compound  space group  case  functional  remark  result
tetragonal Zr$_{2}$Fe(110)  -  outermost layer a half-occupied layer of Zr, subsurface Zr  r2SCAN  -  Zr surface-atom displacement along the outward normal, referenced to the slab center -0.42 Å
Sr$_{9}$Sn$_{3}$O$_{2}$(0001)  P$\bar{3}$m1  outermost layer Sr$_{3}$Sn, subsurface O, Sr$_{3}$Sn and O  r2SCAN  -  electron work function 3.14 eV
BiTeI  P2$_{1}$/m  I-on-Te antisite (I$_{Te}$)  HSE06  -  transition level (+1/-1) above E$_{v}$ 1.47 eV; transition level (+1/-1) below E$_{c}$ 0.26 eV
Ba$_{3}$MgNb$_{2}$O$_{9}$  P$\bar{3}$m1  vacancy on the Ba sublattice (V$_{Ba}$), site 2d at 1/3 2/3 0.33  r2SCAN with HSE06 band edges  -  double donor level (+2/+1) above E$_{v}$ 0.36 eV; double donor level (+2/+1) below E$_{c}$ 3.91 eV; double acceptor level (-1/-2) above E$_{v}$ 0.75 eV; double acceptor level (-1/-2) below E$_{c}$ 3.52 eV
CoB(100)  Pnma  outermost layer Co, subsurface B  r2SCAN  -  surface energy per unit area 3.32 J m⁻²
C5H5AgClN3O3  P21212  F on O's site, site 4c at 0.13 0.4 0.53, in equilibrium with the phases into which the crystal would decompose  r2SCAN+rVV10 with HSE06 band edges  -  formation energy (charge +1, Fermi level at VBM) 0.52 eV; formation energy (charge 0, Fermi level at VBM) 0.76 eV; formation energy (charge -1, Fermi level at VBM) 1.99 eV
maricite-type AgMgVO$_{4}$  -  Mo-on-vanadium substitution (Mo$_{V}$)  HSE06  further charges may be stable  donor level (+1/0) above E$_{v}$ 2.89 eV; donor ionization energy (+1/0) 0.93 eV
MgCd2ZnSe4  I-4  self-trapped hole  r2SCAN+rVV10  no self-trapped carrier was found  stabilisation energy of the self-trapped state 0.00 eV